DFT results

(010) Sc6NiGa5 surface (Cmmm), 6.9 Å thin film
functional: HSE06
calculated band gap Eg: 0.0 eV

W2CoPt (I4/mmm)
functional: MACE-MPA-0 (machine-learned potential)
remark: without LO-TO splitting
highest Γ-point phonon frequency: 190 cm-1

Nb2Pt2S6TeSe (Cm)
functional: rVV10
formation energy per atom: -0.6 eV per atom

stannite Cu2CdGeSe4 (I-42m), sulfur substituting for selenium (S_Se), 1 out of 16
functional: HISS
calculated widest band gap in the vicinity of the Fermi level: 1.312 eV
calculated HOMO-LUMO energy gap ΔEHL: 1.312 eV
observed: undoped Cu2CdGeSe4 (α, stannite type, I-42m): band gap = 1.2 eV

W3MoSe7Te (Pm)
functional: r2SCAN+D3(BJ)
a-axis lattice constant: 5.756 Å
lattice parameter b: 3.328 Å
length of lattice vector c: 13.26 Å

(10-10) In4PAs3 surface (R-3m), 3.4 Å thin film
functional: SG4
remark: doubtful: it includes the strain energy of another functional's geometry
surface energy per unit area: 0.6 J m-2

TaW3Si8 (C2/m)
functional: r2SCAN
average DOS within approximately ±0.4 eV of the Fermi level: 0.197 states/eV per atom

Mg3Y3Rh2Zn (P31m)
functional: HISS
average DOS within approximately ±0.4 eV of the Fermi level: 0.515 states/eV per atom

HfTiMn4 (F-43m)
functional: r2SCAN
remark: doubtful
average DOS within approximately ±0.4 eV of the Fermi level: 0.803 states/eV per atom
spin polarization near the Fermi level: 45.71 %
maximum site-projected spin moment: 1.732 Bohr magnetons

NbMo2RuN4 (P3m1), neutral ruthenium antisite on the molybdenum site (Ru_Mo) (site 2 of 2), calculated in a cell of 32 atoms
functional: r2SCAN
average DOS within approximately ±0.4 eV of the Fermi level: 0.493 states/eV per atom

TaCo2Al (Fm-3m)
functional: LDA
calculated band gap Eg: 0.0 eV

(100) TiVN surface (P4/nmm), 6.0 Å thin film
functional: BEEF-vdW
average DOS within approximately ±0.2 eV of the Fermi level: 0.858 states/eV per atom

Ga2AlAsSb2 (Pm), Si substituting for Ga (site 3 of 4), 1 in 8
functional: PBEsol
calculated HOMO-LUMO energy gap ΔEHL: 0.000 eV

(10-10) Sc3PdAl3Si2 surface (P-62m), 11.4 Å thin film
functional: HSE06
average DOS within approximately ±0.2 eV of the Fermi level: 0.195 states/eV per atom

SnP2 (Pa-3)
functional: r2SCAN
average DOS within approximately ±0.4 eV of the Fermi level: 0.190 states/eV per atom

FeAl6 (Cmcm), Na substituting for Al (site 2 of 3), 1 in 24
functional: PET-MAD-S 1.6 (machine-learned potential)
substitution energy E_sub: 1.5 eV

(010) In4AlP2Sb3 surface (Imm2), 4.4 Å thin film
functional: WC
electron affinity: 4.0 eV

(100) La3GeN surface (P4/mbm), 3.5 Å thin film
functional: r2SCAN+rVV10+SOC
surface energy per unit area: 1.0 J m-2

(001) K2IrO4 surface (C2/m), 5.8 Å thin film
functional: LDA
remark: doubtful: the smearing may have much effect on the result
net magnetization: 0.1 μ_B/atom

Cu2Sb2S5, tin substituting for antimony (Sn_Sb) in a sheet, 1 out of 8
functional: HISS+SOC
remark: doubtful
workfunction: 6.6 eV

Hf2RhAu3 (P4mm), neutral rhodium antisite on the gold site (Rh_Au) (next to 5 Au and 5 Hf), calculated in a cell of 24 atoms
functional: HSE06
average DOS within approximately ±0.4 eV of the Fermi level: 0.288 states/eV per atom

LaB2C6 (P6/mmm)
functional: WC
cell volume per atom: 12 A^3/atom

MgZnIn4Si2N8 (Amm2)
functional: PBEsol
direction-averaged hole mass mh (harmonic mean): 1.033 m₀
ΔH_mix relative to MgIn2SiN4 (I-42m) and ZnIn2SiN4 (I-42m): 0.750 meV per atom

YNi4Sb2 (P42/mnm), (100) surface, 3.7 Å film
functional: optB86b-vdW
remark: doubtful: it includes the strain energy of another functional's geometry
surface energy per unit area: 1.6 J m-2

(110) W2MoGe2Si4 surface (I4mm), 4.6 Å thin film
functional: rev-vdW-DF2
remark: doubtful: it includes the strain energy of another functional's geometry
surface energy per unit area: 2.2 J m-2

Sc6AlN7 (R-3), carbon substituting for nitrogen (C_N) (next to 6 Sc), 1 out of 14
functional: r2SCAN+D3(BJ)
calculated widest band gap in the vicinity of the Fermi level: 0.263 eV
calculated HOMO-LUMO energy gap ΔEHL: 0.000 eV

Ag2CuVTe4 (P-42m), neutral copper antisite on the silver site (Cu_Ag), relative to the pure elements, supercell of 32 atoms
functional: r2SCAN+SOC
remark: doubtful: it includes the strain energy of another functional's geometry
formation enthalpy: -0.2 eV

La2C2N4ClF (Pm)
functional: AM05
remark: doubtful: the cell and its end members may not have kept one structure
ΔH_mix relative to LaCN2F (P21/m) and LaCN2Cl (P21/m): 41.42 meV per atom

PdAg4Zn5 (P4/mmm), (101) surface, 9.1 Å film
functional: PBEsol
surface energy per unit area: 1.3 J m-2

Au5In (P4/mmm), silver substituting for gold (Ag_Au) (next to 9 Au and 1 In), 1 out of 20
functional: PET-OMat-S (machine-learned potential)
substitution energy E_sub: -0.1 eV

Cs2PbZn2S4 (C2/m), tellurium substituting for sulfur (Te_S) (3-fold site), 1 out of 12
functional: WC
remark: doubtful: it includes the strain energy of another functional's geometry
substitution energy E_sub: 1.1 eV

Nb2C (Pnma), B substituting for C, 1 in 8
functional: HISS
average DOS within approximately ±0.4 eV of the Fermi level: 0.292 states/eV per atom